DFT results

formula; functional; remark; density [g/cm^3]; modulus of elasticity [GPa]; average cation coordination number; average bond distance [angstrom]; formation energy relative to the pure elements [eV/atom]
amorphous Si₀.₉₅Al₀.₀₅O₁.₄₄N₀.₃₆; r²SCAN+rVV10; a learned potential made the glass; 2.524; 107; 4.01; 1.660; -2.52
amorphous PbO–TeO₂ (10 mol% PbO, 90 mol% TeO₂); r²SCAN+rVV10; a learned potential made the glass; 5.841; 42.0; 4.27; 2.061; -1.11